TaH(CH3)3Cl adsorbed on Al-terminated Al3Ta(110); rev-vdW-DF2; shortest bond from adsorbate Ta to surface Ta 2.74 Å; shortest Ta–Al bond length between adsorbate and surface 2.85 Å; shortest C–Al bond length between adsorbate and surface 2.11 Å; shortest Cl–Al bond length between adsorbate and surface 2.44 Å; shortest H–Al bond length between adsorbate and surface 1.72 Å; maximum Ta-C bond length within the adsorbate 2.54 Å